Calculated properties

Co8MoTi2W (space group P3m1) ([0001], [1-100] shear strain component = +5.4%) was studied in r²SCAN (remark: doubtful), where its density of states within about 0.4 eV of the Fermi energy equals 1.077 states/eV per atom, its spin polarization around the Fermi energy equals -34.58 %, its largest atomic spin magnetic moment equals 1.770 Bohr magnetons, its E(ε) − E(0) equals 7.452 meV/atom and its tangential stress equals 3.579 GPa. NbSTe (space group Cm) (at 3 GPa) was studied in rVV10 (remark: doubtful: the average over energy may be far from the value at the Fermi level itself, and can even change the other way), where its density of states within about 0.4 eV of the Fermi energy equals 0.722 states/eV per atom. Within BEEF-vdW, In2Se (space group Pnnm) (at 4 GPa) is found to have a density of states within about 0.4 eV of the Fermi energy of 0.293 states/eV per atom. Within r²SCAN, BrCa2NiO3 (space group P4/nmm) is found to have a density of states within about 0.4 eV of the Fermi energy of 0.200 states/eV per atom, a spin polarization around the Fermi energy of 65.98 % and a largest atomic spin magnetic moment of 0.865 Bohr magnetons. Within vdW-DF2, CN5Zr6 (space group C2/m) ([010] axis strained uniaxially by +2%) is found to have a density of states within about 0.4 eV of the Fermi energy of 0.322 states/eV per atom, an E(ε) − E(0) of 5.126 meV/atom and a uniaxial stress (tension positive) of 6.110 GPa. ordered Ta1.5Nb0.5Mo (space group I4/mmm) (biaxially strained by +0.5% in the (001) plane) was studied in r²SCAN, where its density of states within about 0.4 eV of the Fermi energy equals 0.977 states/eV per atom, its E(ε) − E(0) equals 0.818 meV/atom and its average in-plane stress (σ_xx + σ_yy)/2 (tensile > 0) equals 1.641 GPa. In5SbTe9 (space group P31m) was studied in r²SCAN+D4, where its density of states within about 0.4 eV of the Fermi energy equals 0.225 states/eV per atom. Within r²SCAN, CMo2 (space group Pnma) (lattice fixed to that of Nb2C) is found to have a density of states within about 0.4 eV of the Fermi energy of 0.652 states/eV per atom. Within PBEsol, FeCo6Pt7 (space group C2/m) (+3% biaxial strain in the (001) plane, other dimensions held) is found to have a density of states within about 0.4 eV of the Fermi energy of 1.167 states/eV per atom, a spin polarization around the Fermi energy of -60.11 %, a largest atomic spin magnetic moment of 3.033 Bohr magnetons and an average in-plane stress (σ_xx + σ_yy)/2 (tensile > 0) of 14.12 GPa. Within PBEsol, Pd5Pt3V4 (space group C2) (biaxially strained by +4.5% in the (001) plane) is found to have a density of states within about 0.4 eV of the Fermi energy of 0.868 states/eV per atom, an E(ε) − E(0) of 45.72 meV/atom and an average in-plane stress (σ_xx + σ_yy)/2 (tensile > 0) of 10.55 GPa. Within SCAN, Al5As4Bi2In (space group P3m1) is found to have a density of states within about 0.4 eV of the Fermi energy of 0.150 states/eV per atom. TiVS2 (space group P-31m) was studied in r²SCAN, where its density of states within about 0.4 eV of the Fermi energy equals 0.733 states/eV per atom. Within r²SCAN+SOC, ordered In0.625Ga0.375Bi (space group C2/m) is found to have a density of states within about 0.4 eV of the Fermi energy of 0.512 states/eV per atom. Within vdW-DF3-opt2, HfIr2Sc (space group P4_2/mmc) ([100] axis strained uniaxially by +2.4%) (remark: doubtful: the cells may differ in a second way, such as a distortion that only some of them made, so their differences needn't come from the stated change) is found to have a density of states within about 0.4 eV of the Fermi energy of 0.584 states/eV per atom. Re2Sn3Te10 (space group P-3m1) was studied in HSE06, where its density of states within about 0.4 eV of the Fermi energy equals 0.472 states/eV per atom. Within vdW-DF-C09, Au2Rh2Y3Zn (space group Ama2) is found to have a density of states within about 0.4 eV of the Fermi energy of 0.593 states/eV per atom.